Computed values

| compound | space group | functional | remark | result |
|---|---|---|---|---|
| Sr2IrPt3In4 | P-4m2 | r2SCAN+SOC | - | computed VBM–CBM gap 0.0 eV |
| Ir6CrV | P4/mmm, No. 123 | DFT-LDA | without LO-TO splitting | highest phonon wavenumber at q = 0 (without LO–TO splitting) 254 cm^-1 |